Computed values

With DFT-r2SCAN, we obtain for the (11-20) surface of Rb2O (R-3m) (10.7 Å film) an electron affinity of 1.57 eV.

Calculations on a freestanding sheet of WSe2 (tungsten diselenide) with DFT-PBEsol yield a unit-cell edge length a of 3.270 Å and a thickness t measured between outermost atomic centres of 3.350 Å.